[rev-vdW-DF2] β-Si₃N₄(0001) with NH₂ and NH coverages of 6.0 and 6.0 nm⁻², band of the symmetric N-H stretch of weakly hydrogen-bonded NH2 bonded to Si (3 modes per cell) at the reacting site after the step N-H* + SiMe3(NMe2) → N-SiMe2(NMe2)* + CH4, computational cell 1.5 nm² in area (remark: not checked against measurements; the product may have lower forms): out-of-plane IR intensity per cell = 35 km/mol
[rev-vdW-DF2] amorphous SiO₂ with 4.1 OH/nm², band of the Si-O stretch of OH bonded to Si (mixed with the motion of the slab's own bonds; the lower in wavenumber of 2 such; one mode per cell) at the reacting site after the step O-H* + SiMe3(NMe2) → O-SiMe2(NMe2)* + CH4, computational cell 1.5 nm² in area (remark: not checked against measurements; one small patch, and a learned potential made the glass; the product may have lower forms): out-of-plane IR intensity per cell = 5.1 km/mol
[rev-vdW-DF2] adsorbate-free (1̄11) face of monoclinic-phase HfO₂, band of the C-H stretch of CH3 bonded to N (mixed with the symmetric C-H stretch of CH3 bonded to Si; the 2nd highest in wavenumber of 3 such; one mode per cell) at the reacting site after the step SiMe3(NMe2) → SiMe3* + NMe2*, computational cell 1.3 nm² in area (remark: not checked against measurements; the product may have lower forms): out-of-plane IR intensity per cell = 16 km/mol
[DFT-PBEsol] bare Si(001) slab with the (2×1) reconstruction, band of the twist of BH2 bonded to two Ge (one mode per cell) at the reacting site after the step BH3(g) → BH2* + H* (at the two atoms of one dimer (bare Ge and bare Ge)), computational cell 2.4 nm² in area (remark: not checked against measurements; the product may have lower forms; rough, from few k-points): IR intensity per cell summed over both in-plane directions = 73 km/mol
[r2SCAN+rVV10] GaN(0001), with OH on three in four of the top Ga atoms and H2O on the rest, band of the torsion of OH bonded to Ga (mixed with the Ga-O stretch of OH2 bonded to Ga; the 3rd highest in wavenumber of 4 such; 2 modes per cell), 1.0 nm² cell (remark: not checked against measurements; the slab has an unscreened polarization field): out-of-plane IR intensity per cell = 2.9 km/mol
[DFT-PBEsol] AlN(10-10), with one NH2 on each top Al and one H on each top N, band of the antisymmetric N-H stretch of NH2 bonded to Al (one mode per cell) at the reacting site after the step N-H* + Hf(NEtMe)4 → N-Hf(NEtMe)3* + HNEtMe, 0.9 nm² cell (remark: not checked against measurements; the product may have lower forms; rough, from few k-points): IR intensity per cell summed over both in-plane directions = 130 km/mol
[r2SCAN+rVV10] hydroxylated wurtzite ZnO(0001), with 5.6 bridging OH per nm², band of the rock of CH3 bonded to Si (mixed with the antisymmetric Si-C stretch of CH3 bonded to Si; the 2nd highest in wavenumber of 3 such; 2 modes per cell) at the reacting site after the step O-H* + SiMe3(NMe2) → O-SiMe3* + HNMe2, 1.1 nm² cell (remark: not checked against measurements; the slab has an unscreened polarization field; the product may have lower forms): out-of-plane IR intensity per cell = 2.8 km/mol
[DFT-PBEsol] H-passivated Ge(100)-2×1 surface made up of H–Ge–Ge–H dimers, band of the Ge-H stretch of GeH bonded to three Ge (3 modes per cell) at the reacting site before the step Ge-H* + MoO2Cl2 → Ge-MoO2Cl* + HCl, computational cell 1.3 nm² in area (remark: not checked against measurements): out-of-plane IR intensity per cell = 67 km/mol
[DFT-PBEsol] clean Si0.5Ge0.5(001)-2×1, band of the bend of SiH bonded to two Ge and Si (2 modes per cell) at the reacting site after the step SiH4(g) → SiH3* + H* (at the two atoms of one dimer (bare Si and bare Si)), computational cell 2.5 nm² in area (remark: not checked against measurements; the product may have lower forms; rough, from few k-points): IR intensity per cell summed over both in-plane directions = 710 km/mol
[rev-vdW-DF2] uncovered (0001) face of ruthenium, band of the C-H stretch of CH3 bonded to Ru and Si (the highest in wavenumber of 3 such; 2 modes per cell) at the reacting site before the step Cl* + SiMe3* → SiMe3Cl (earlier: SiMe3Cl dissociates at its bond to Cl), computational cell 1.0 nm² in area (remark: not checked against measurements): out-of-plane IR intensity per cell = 5.5 km/mol
[DFT-PBEsol] surface-hydroxylated α-Al₂O₃(0001) with bridge-bonded OH at an areal density of 15.3 nm⁻², band of the symmetric C-H stretch of CH3 bonded to Si (2 modes per cell) at the reacting site after the step O-H* + SiMe2(NMe2)2 → O-SiMe2(NMe2)* + HNMe2, computational cell 1.4 nm² in area (remark: not checked against measurements; the product may have lower forms; rough, from few k-points): IR intensity per cell summed over both in-plane directions = 10 km/mol